Simulation summary

| crystal | space group | system | theory | remark | net moment [μB/atom] |
|---|---|---|---|---|---|
| SnPd2Dy | Fm-3m | - | PBEsol+SOC | - | 1.2 |
| CoCu3 | R-3m | - | TM | - | 0.4 |
| PaCl4 | I4_1/amd | - | HISS | - | 0.2 |
| Co3Ru2 | C2/m | (100) slab, 7.2 Å thick layer | DFT-LDA | - | 0.9 |
| Ti3MoCo2 | - | (101) film, about 9 Å thick ({310} on the underlying cubic axes), with Ir for the outermost Co | DFT-LDA | - | 0.0 |
| CoIr | R-3m | (10-11) slab, 9.1 Å thick layer | DFT-LDA | doubtful: the cells may differ in a second way, such as a distortion that only some of them made, so their differences needn't come from the stated change | 0.8 |
| Co3Fe4 | I4/mmm | (100) slab, 4.2 Å thick layer | r²SCAN | - | 2.6 |
| CoIr2Ru | P4/mmm | (110) slab, 5.7 Å thick layer | r²SCAN | doubtful | 0.5 |
| Al5CuPtCo | P4mm | (110) slab, 4.0 Å thick layer | GGA-PBEsol | - | 0.0 |
| wurtzite MnTe | P63mc | (11-20) surface, 6.6 Å film | optB86b-vdW | not the ground state | 2.5 |
| NiRuSrO6 | P312 | (11-20) slab, 7.5 Å thick layer | GGA-PBEsol | - | 0.2 |
| Ni4Co2Zr | - | slab cut parallel to the (101) plane, ca. 11 Å thick, in the ordered crystal's own setting, outermost Ni sites occupied by Pt | r²SCAN | - | 0.7 |